| crystal | space group | theory | heat of formation [eV/atom] |
|---|---|---|---|
| orthorhombic TiCoNi2 | Ama2 | r2SCAN | -0.33 |